{"compound": "W2AgYO8", "space_group": "C2/m", "system": "neutral O vacancy (site 4 of 5), 24-atom simulation cell", "method": "HSE06", "calculated maximum bandgap in the neighbourhood of the Fermi energy [eV]": 1.907, "calculated ε(lowest unoccupied) − ε(highest occupied) [eV]": 1.726, "net spin magnetization integrated over the cell [μB]": 2, "largest local magnetic moment (spin contribution) [μB]": 1.221}
{"compound": "Ta2PTe7I2", "space_group": "P1", "system": "near pair", "method": "LDA", "calculated maximum bandgap in the neighbourhood of the Fermi energy [eV]": 0.400, "calculated ε(lowest unoccupied) − ε(highest occupied) [eV]": 0.400}
{"compound": "Cd3Zn3S4Se2", "space_group": "P1", "method": "DSH", "calculated maximum bandgap in the neighbourhood of the Fermi energy [eV]": 2.822, "calculated ε(lowest unoccupied) − ε(highest occupied) [eV]": 2.822}
{"compound": "pyrite platinum diphosphide", "method": "r²SCAN", "calculated maximum bandgap in the neighbourhood of the Fermi energy [eV]": 1.320, "calculated ε(lowest unoccupied) − ε(highest occupied) [eV]": 1.320}
{"compound": "open-framework Si (Si24)", "space_group": "Cmcm", "system": "Bi substituting for Si (site 1 of 3), 1 in 60", "method": "AK13", "calculated maximum bandgap in the neighbourhood of the Fermi energy [eV]": 0.969, "calculated ε(lowest unoccupied) − ε(highest occupied) [eV]": 0.000, "lab value": "undoped Si (Si24, orthorhombic, Cmcm): band gap 1.3 eV (direct, approximate value)"}
{"compound": "Nb3Fe3SO11", "space_group": "P1", "system": "large pair separation", "method": "r²SCAN", "remark": "not the ground state", "calculated maximum bandgap in the neighbourhood of the Fermi energy [eV]": 0.610, "calculated ε(lowest unoccupied) − ε(highest occupied) [eV]": 0.195}
{"compound": "ordered In0.25Ga0.5Al0.25As", "space_group": "I-42m", "method": "r2SCAN+D3(BJ)-ATM", "calculated maximum bandgap in the neighbourhood of the Fermi energy [eV]": 1.070, "calculated ε(lowest unoccupied) − ε(highest occupied) [eV]": 1.070}
{"compound": "WSeTe", "space_group": "Pmmn", "system": "As atom occupying a Se lattice site, substituted fraction x = 1/8", "method": "rVV10", "calculated maximum bandgap in the neighbourhood of the Fermi energy [eV]": 0.464, "calculated ε(lowest unoccupied) − ε(highest occupied) [eV]": 0.000}
{"compound": "CuAlTe2", "space_group": "I-42d", "system": "Ti substituting for Cu, 1 in 8", "method": "HSE06", "remark": "doubtful", "calculated maximum bandgap in the neighbourhood of the Fermi energy [eV]": 0.477, "calculated ε(lowest unoccupied) − ε(highest occupied) [eV]": 0.477, "lab value": "undoped CuAlTe2 (I-42d): band gap 2.06 eV"}
{"compound": "Pd3Na2O4", "space_group": "Immm", "system": "neutral O vacancy, 36-atom simulation cell", "method": "DD-RSH-CAM", "calculated maximum bandgap in the neighbourhood of the Fermi energy [eV]": 2.176, "calculated ε(lowest unoccupied) − ε(highest occupied) [eV]": 2.176}
{"compound": "platinum disulphide", "system": "neutral S vacancy in a sheet, 36-atom simulation cell", "method": "HSE12", "calculated maximum bandgap in the neighbourhood of the Fermi energy [eV]": 1.654, "calculated ε(lowest unoccupied) − ε(highest occupied) [eV]": 1.654}
{"compound": "FrIBrCl", "space_group": "R3m", "system": "neutral F interstitial, 32-atom cell", "method": "PBEsol", "remark": "doubtful", "calculated maximum bandgap in the neighbourhood of the Fermi energy [eV]": 0.972}
{"compound": "ReRb2FCl5", "space_group": "I4mm", "system": "Br atom occupying a Cl lattice site (site 1 of 2), substituted fraction x = 1/20", "method": "r²SCAN", "calculated maximum bandgap in the neighbourhood of the Fermi energy [eV]": 1.643, "calculated ε(lowest unoccupied) − ε(highest occupied) [eV]": 1.643}
{"compound": "Ga3AlN4", "space_group": "Pmm2", "system": "C substituting for N (next to 1 Al and 3 Ga), 1 in 16", "method": "DSH", "remark": "doubtful", "calculated maximum bandgap in the neighbourhood of the Fermi energy [eV]": 1.683, "lab value": "Al0.25Ga0.75N (alloy): optical gap 4.2 eV (film, nanostructure, 10 K, approximate absorption edge, waveguide layer in GaN quantum dot heterostructure, photoluminescence excitation)"}
{"compound": "LiNaTe", "space_group": "Pnma", "system": "Se atom occupying a Te lattice site, substituted fraction x = 1/8", "method": "PBEsol", "calculated maximum bandgap in the neighbourhood of the Fermi energy [eV]": 2.272, "calculated ε(lowest unoccupied) − ε(highest occupied) [eV]": 2.272}
{"compound": "Mg2Pb3S5", "space_group": "C2/m", "system": "Bi substituting for Mg, 1 in 6", "method": "r²SCAN", "calculated maximum bandgap in the neighbourhood of the Fermi energy [eV]": 0.269, "calculated ε(lowest unoccupied) − ε(highest occupied) [eV]": 0.000}